Calculated properties

1. η-Zr4Pd2O: GGA-PBEsol compression modulus 163 GPa